When B trapped at a vacancy of Al in TiAl3 (space group I4/mmm) (the lowest of the inequivalent Al sites, B next to 4 Ti and 8 Al) is calculated with r2SCAN, the lowest of the three local vibrational mode energies of B (host atoms fixed) is 13 meV, the second-lowest of the three local vibrational mode energies of B (host atoms fixed) is 39 meV and the highest vibrational mode energy ħω of B (host atoms fixed) is 39 meV. When the B_i defect in CoAl (space group Pm-3m, #221) (energetically preferred site, B with 2 Co and 4 Al neighbors) is calculated with r2SCAN (remark: run without spin, though r2SCAN would give the crystal moments), the lowest of the three local vibrational mode energies of B (host atoms fixed) is 75 meV, the second-lowest of the three local vibrational mode energies of B (host atoms fixed) is 75 meV and the highest vibrational mode energy ħω of B (host atoms fixed) is 129 meV. When B trapped at a vacancy of Ti in TiN (space group Fm-3m) (B next to 3 N) is calculated with r2SCAN, the lowest of the three local vibrational mode energies of B (host atoms fixed) is 75 meV, the second-lowest of the three local vibrational mode energies of B (host atoms fixed) is 102 meV and the highest vibrational mode energy ħω of B (host atoms fixed) is 102 meV. When B migration by the interstitial mechanism in Rh (space group Fm-3m) (at the highest saddle for diffusion in three dimensions, B next to 4 Rh) is calculated with r2SCAN, the energy ħω of the lower of the two B modes transverse to the diffusion path (frozen lattice) is 85 meV and the ħω of B (stiffer of two modes perpendicular to the path, fixed host) is 85 meV.